crystal; space group; system; functional; elastic Debye temperature θD [K]
ruarsite (AsRuS); -; -; GGA-PBEsol; 516.2
CNTi2; No. 123; cell parameters taken from Zr2CN; LDA; 672.2